{"formula": "Sr2Au2Ge3", "sg": "P21/m", "xc": "r2SCAN+SOC", "near-Fermi-level density of states (DOS, window half-width ≈ 0.4 eV) [states/eV per atom]": 0.312}
{"formula": "MnSc2Mg2S6 (110) surface", "sg": "C2/m", "case": "5.2 Å thin film", "xc": "DFT (PBEsol)", "surface energy per unit area [J/m^2]": 0.87}
{"formula": "AgMgCsS2", "sg": "Cmme", "case": "neutral antisite S on the Ag sublattice (S_{Ag}), 30-atom supercell, elemental reference states", "xc": "MACE-MPA-0 (machine-learned potential)", "formation energy [eV]": 0.35}
{"formula": "Ga3FeMg2 (10-10) surface", "sg": "P6_3/mmc", "case": "9.0 Å thin film", "xc": "DFT-LDA", "magnetization M [Bohr magnetons per atom]": 0.20}
{"formula": "V4AlSe8", "sg": "F-43m", "xc": "HSE06 hybrid DFT", "near-Fermi-level density of states (DOS, window half-width ≈ 0.4 eV) [states/eV per atom]": 0.219, "spin polarization near E_F [%]": 60.09, "maximum site-projected spin moment [Bohr magnetons]": 1.493}
{"formula": "Pd3RhCa2Ge4", "sg": "P-4m2", "case": "Li replacing Pd (Li_{Pd}) (5-fold site), with 8.33% lithium", "xc": "r2SCAN meta-GGA", "a [Å]": 4.143, "c-axis lattice parameter [Å]": 10.70, "doped-site bond distance d_avg, averaged over the 5 nearest neighbours [Å]": 2.516, "volume change per atom [%]": -0.048}
{"formula": "Fe12Zr", "sg": "Immm", "case": "neutral Fe vacancy defect (Vac_{Fe}) (site 3 of 3), 26 atoms per supercell", "xc": "HISS", "M_tot per cell [Bohr magnetons]": 62.09, "maximum site-projected spin moment [Bohr magnetons]": 3.178}
{"formula": "IrGa4Al", "sg": "I4/mcm", "case": "Sn substituting for Ga, 1 in 16", "xc": "r2SCAN+D3(BJ)-ATM", "remark": "doubtful", "near-Fermi-level density of states (DOS, window half-width ≈ 0.4 eV) [states/eV per atom]": 0.319}
{"formula": "La2Cu6P3", "sg": "P31m", "case": "neutral La interstitial, 33-atom cell", "xc": "DFT (PBEsol)", "near-Fermi-level density of states (DOS, window half-width ≈ 0.4 eV) [states/eV per atom]": 0.334}
{"formula": "Rb2PdH6", "sg": "Fm-3m", "case": "neutral H interstitial, 36-atom cell", "xc": "r2SCAN meta-GGA", "M_tot per cell [Bohr magnetons]": 1, "maximum site-projected spin moment [Bohr magnetons]": 0.199}
{"formula": "ScYN2 (001) surface", "sg": "I4_1/amd", "case": "7.0 Å thin film", "xc": "HSE06 hybrid DFT", "E_vac − E_VBM [eV]": 3.74}
{"formula": "In2Ag2S3Se", "sg": "C2", "case": "Al replacing In (Al_{In}), sublattice concentration 1/12", "xc": "DFT (PBEsol)", "calculated widest gap in the density of states around E_F [eV]": 0.267, "calculated gap between the highest occupied and lowest unoccupied levels [eV]": 0.267}
{"formula": "RuZrSi", "sg": "Cc", "case": "neutral Zr vacancy defect (Vac_{Zr}) (9-fold site), 36 atoms per supercell", "xc": "r2SCAN meta-GGA", "near-Fermi-level density of states (DOS, window half-width ≈ 0.4 eV) [states/eV per atom]": 0.390}
{"formula": "ReMoS4", "sg": "Pm", "case": "2D slab, 2L", "xc": "rVV10", "cleaving energy [J/m^2]": 0.49}
{"formula": "Ga2AgAsTe2", "sg": "I-4m2", "xc": "DFT (PBEsol)", "remark": "doubtful: it relaxed to a cell whose proportions differ from the given one's by over 8%", "calculated electronic band gap [eV]": 0.00}
{"formula": "InRh2Fe (110) surface", "sg": "Fm-3m", "case": "4.4 Å thin film", "xc": "vdW-DF-cx", "remark": "doubtful: it includes the strain energy of another functional's geometry", "surface energy per unit area [J/m^2]": 1.84}